First-principles data

We ran r²SCAN on a neutral O monovacancy (VO) (site 1 of 2) in BiCuBa2O6 (space group I4/mmm) (relative to the pure elements, supercell of 40 atoms) and found that its energy of formation is 0.59 eV.
We ran WC on a neutral Rh antisite on the Ru site (RhRu) in Rh2RuZr3 (space group P4/mmm) (relative to the pure elements, supercell of 24 atoms) (remark: doubtful: it includes the strain energy of another functional's geometry) and found that its energy of formation is -0.19 eV.
When neutral H at an interstitial site (H_i) in PtSrO3 (space group Cmcm) (relative to the pure elements, supercell of 30 atoms) is calculated with TM (remark: doubtful: it includes the strain energy of another functional's geometry), the energy of formation is 0.77 eV.
We ran HSE on a neutral Sb antisite on the Ir site (SbIr) (4-fold site) in Ir3MgSr2Sb4 (space group P-4m2) (relative to the pure elements, supercell of 30 atoms) (remark: doubtful: it includes the strain energy of another functional's geometry) and found that its energy of formation is 0.07 eV.